First-principles data

## monoclinic LiNi2H3P4O14 (Cc)
r²SCAN+U, with HSE06's ε∞ results
ε(0): 6

## monoclinic CsAsF4 (P21)
DFT (r2SCAN) results
ε(0): 6

## pyrochlore Y2Ge2O7 (Fd-3m)
r²SCAN+U results
ε(0): 17

## CsBaCoF6 (F-43m)
r²SCAN+U results
ε(0): 13

## orthorhombic SnGe3O8 (Immm)
r²SCANh results
ε(0): 14

## orthorhombic Bi24O33(PO4)2 (P222)
DFT (r2SCAN) results
ε(0): 46

## triclinic bismuth iron gallium oxide Bi2FeGaO6 (P1)
r²SCAN+U, with HSE06's ε∞ results
ε(0): 41

## LaGaTe2 (R-3m)
HSEsol results
ε(0): 23

## trigonal magnesium mercury fluoride Mg2HgF6 (P-31m)
DFT (r2SCAN) results
ε(0): 7

## rhombohedral YIn(BO3)2 (R-3)
r²SCANh results
ε(0): 11

## orthorhombic cesium gold fluoride CsAuF4 (Immm)
PBE0 results
ε(0): 6

## rhombohedral Mg3Si9B36C (R3m)
DFT (r2SCAN) results
ε(0): 20

## La3In5O12 (Pm)
r²SCANh results
ε(0): 25

## xenotime YPO4 (I41/amd)
r²SCAN0 results
ε(0): 8
measured: static permittivity 8.1 (xenotime, natural mineral)

## Sc2HfO5 (Pnma)
DFT (r2SCAN) results
ε(0): 29

## fergusonite LaNbO4 (C2/c)
r²SCANh results
ε(0): 23
measured: static permittivity 19.3 (ceramic, at microwave frequency)

## kesterite Ag2ZnGeS4 (I-4)
hybrid DFT (HSE06) results
ε(0): 9

## orthorhombic In5P3S3 (Pmm2)
hybrid DFT (HSE06) results
ε(0): 11

## CuAu-ordered InGaSb2 (P-4m2)
HSEsol results
ε(0): 16

## monoclinic rubidium indium oxide RbInO (C2/m)
DFT (r2SCAN) results
ε(0): 10

## monoclinic strontium magnesium gallium nitride SrMg2Ga2N4 (Cm)
r²SCANh results
ε(0): 15

## orthorhombic GeAsSe (Pnna)
r²SCAN+rVV10 results
ε(0): 11

## GaGeO3 (P-31m)
hybrid DFT (HSE06) results
ε(0): 9

## orthorhombic mercury zinc sulfide HgZn3S4 (Pmn21)
r²SCANh results
ε(0): 10